MS-PBEl gives Mg2IrAl3 (P63/mmc, No. 194) a theoretical band gap of 0.00 eV.

SCAN+rVV10 predicts that the (11-20) surface plane of potassium azide (R-3m, No. 166) (8.3-Å-thick slab) has an EA of 0.75 eV.

rVV10 predicts that a neutral V_Nb center in TaNb2WS8 (Imm2, No. 44) (24-atom supercell) has a density of states within about 0.4 eV of the Fermi energy of 0.513 states/eV per atom.

PBEsol+DMFT predicts that ordered IrRhZnAl0.25In0.75 (P-43m, No. 215) has a largest persistent d-electron local moment in the paramagnet of 0.050 Bohr magnetons, a maximum instantaneous local moment of a d shell of 1.114 Bohr magnetons and a m*/m_band of 1.069.